Simulation summary

According to rev-vdW-DF2, AlH2Cl on Al/Co-terminated CoAl(110) has a ΔE_ZPE upon adsorption of 0 eV, a net Bader charge of the adsorbate of 0.34 e, a work function shift on adsorption at 1 adsorbate per 0.91 nm² of 0.22 eV and an upper end of the adsorbate's harmonic vibrational spectrum of 1779 cm^-1.

At the rev-vdW-DF2 level, AlCl2I on Al/Sc-terminated Al3Sc(111) (remark: some starts fell apart, so it may be short-lived) shows a ΔE_ZPE upon adsorption of 0 eV, a net Bader charge of the adsorbate of -0.99 e, a work function shift on adsorption at 1 adsorbate per 1.16 nm² of 0.54 eV and an upper end of the adsorbate's harmonic vibrational spectrum of 488 cm^-1.

According to rev-vdW-DF2, AlCl3 adsorbed on Mo(321) (remark: some starts fell apart, so it may be short-lived) has a ΔE_ZPE upon adsorption of 0.01 eV, a net Bader charge of the adsorbate of -0.59 e, a work function shift on adsorption at 1 adsorbate per 1.11 nm² of 0.09 eV and an upper end of the adsorbate's harmonic vibrational spectrum of 381 cm^-1.

At the rev-vdW-DF2 level, cyclo-[C(CH(CH3)2)CH2CH2C(CH3)CHCH] on Ru(10-11) (remark: some starts fell apart, so it may be short-lived) shows a ΔE_ZPE upon adsorption of -0.15 eV, a net Bader charge of the adsorbate of -0.32 e, a work function shift on adsorption at 1 adsorbate per 1.59 nm² of -0.93 eV and an upper end of the adsorbate's harmonic vibrational spectrum of 3017 cm^-1.

According to rev-vdW-DF2, Al(CH2CHCH2)(C2H5)2 on Al/Rh-terminated RhAl(110) has a ΔE_ZPE upon adsorption of 0 eV, a net Bader charge of the adsorbate of 0.07 e, a work function shift on adsorption at 1 adsorbate per 1.01 nm² of -0.73 eV and an upper end of the adsorbate's harmonic vibrational spectrum of 3079 cm^-1.

According to rev-vdW-DF2, the C2H2/Ir(111) adsorption system has a ΔE_ZPE upon adsorption of 0.1 eV, a net Bader charge of the adsorbate of -0.28 e, a work function shift on adsorption at 1 adsorbate per 1.03 nm² of -0.47 eV and an upper end of the adsorbate's harmonic vibrational spectrum of 3044 cm^-1.

At the rev-vdW-DF2 level, SiBr3N(CH3)2 adsorbed on Si-terminated NbSi2(10-12) shows a ΔE_ZPE upon adsorption of 0.02 eV, a net Bader charge of the adsorbate of 0.01 e, a work function shift on adsorption at 1 adsorbate per 1.53 nm² of -0.69 eV and an upper end of the adsorbate's harmonic vibrational spectrum of 3033 cm^-1.

At the rev-vdW-DF2 level, Rh(hfac)(CO)2 adsorbed on Rh(111) (hfac: hexafluoroacetylacetonate) shows a ΔE_ZPE upon adsorption of -0.1 eV, a net Bader charge of the adsorbate of -0.95 e, a work function shift on adsorption at 1 adsorbate per 1.57 nm² of 0.40 eV and an upper end of the adsorbate's harmonic vibrational spectrum of 3059 cm^-1.